- gaseous MnCl(CO)5⁻, doublet, anion of: pentacarbonylchloromanganese: ωB97X-D3(BJ) θ_max(C–Mn–Cl) 180 degrees